DFT results

With r2SCAN, we obtain for Ba3In4O9 in R32 a bulk modulus B_0 of 121 GPa. Calculations on the ZnAu₂Hf (331) surface in Fm3̄m, No. 225 with r2SCAN yield a γ_surf of 1.42 J/m^2. With r2SCAN, we obtain for the IrZr (151) surface in Cmcm, No. 63 a γ_surf of 1.90 J/m^2. With r2SCAN, we obtain for InY₃Te₆ in Pnnm, No. 58 a total magnetic moment per atom of 0.00 μB per atom. Calculations on a Mg substitutional on Sc in zircon VScO₄ with the study of a defect (r²SCAN, along one configuration coordinate) yield a FWHM of the defect emission band at 300 K of 0.54 eV and a HR factor of the defect of 9.5. With r²SCAN+rVV10, we obtain for the CdSiAsP (421̄) surface in Cc, No. 9 a γ_surf of 0.88 J/m^2. With r2SCAN, we obtain for CaTi2SnO6 in Pmn21 a V/N of 11.9 Å³ per atom. With RPBE, we obtain for the (001) surface of Ca5Zn3 in I4/mcm a DFT-RPBE adsorption energy E_ads of C of 2.59 eV. With LDA, we obtain for Al₄CoPr₂Si₂ in I4/mmm, No. 139 (compare: mixture) (remark: 4f levels left out) a V_0 (LDA) of 18.36 Å³ per atom and an E_f (LDA) of -0.628 eV per atom. With HSE06, we obtain for MgCdSe2 in P-4m2 a calculated minimum direct band gap of 2.50 eV and a calculated band gap in the presence of spin-orbit coupling of 2.37 eV. With r²SCAN, against HSE06's band edges, we obtain for Ni at an interstitial site in Zr₂ON₂ in C2/m, No. 12 a depth of the donor charge transition level from the CBM of 0.58 eV and a deepest defect level measured from the nearest band edge of 1.26 eV. Calculations on ZnPtGe in F4̄3m, No. 216 with r2SCAN yield an E_form of -0.40 eV per atom. Calculations on the (0001) surface of BiTe in P-3m1 with optB86b-vdW yield a γ_surf of 0.19 J/m^2. With r²SCAN+rVV10, we obtain for Tb10In3Sb3 in P-62m (remark: 4f moments left out; the magnetic order is undecided) a total magnetic moment per atom of 0.06 μB per atom. With r2SCAN, we obtain for the PdZr₄Si (001) surface in P4/mcc, No. 124 a γ_surf of 1.85 J/m^2. Calculations on Al₈Fe₄Sc in I4/mmm, No. 139 with r2SCAN yield a mass density of 4.36 g/cm^3, a signed distance to the hull of all other phases (positive above) of -30 meV atom⁻¹, a cohesive energy per atom of 4.33 eV per atom and a density of states at the Fermi level of 0.45 per eV per atom.